At the r²SCAN+rVV10 level, a parallel bilayer of CdI2-type ZnBr2 sliding from AbC AbC to AbC BcA stacking (sites lettered from the bottom, anions in capitals) (remark: not checked against measurements; rough, as the fitted sliding curve is poor) shows a sliding barrier starting from the AbC AbC stacking configuration of 11.17 meV per unit cell, an area-normalised sliding barrier from the AbC AbC stacking of 0.930 meV Å⁻² and a sliding activation energy out of AbC BcA stacking of 10.38 meV per unit cell.